Simulation summary

Q: What does r²SCAN give for YNbIr2Sb2 (Pmn21)?
A: The m_e* along c is 0.51 m_e, the electron effective mass along a is 0.74 m_e and the electron effective mass along [010] is 1.5 m_e.

Task: estimate the r2SCAN+rVV10 result for C4H10I3NZr (P-1).
Answer: effective electron mass at 3° to the a direction 3.5 m_e and m_e* at 5° from the (010) plane normal 7.7 m_e